DFT results

r2SCAN run on Gd4HfN5 (R-3m) finished: G = 126 GPa, tensile modulus = 307 GPa
r2SCAN run on CsNa2 (Fd-3m) finished: G = 2 GPa, tensile modulus = 6 GPa
r2SCAN run on MoCo3Ni8 (R-3m) finished: G = 87 GPa, tensile modulus = 230 GPa
r2SCAN+U run on RhTi23O48 (Cm) finished: G = 66 GPa, tensile modulus = 179 GPa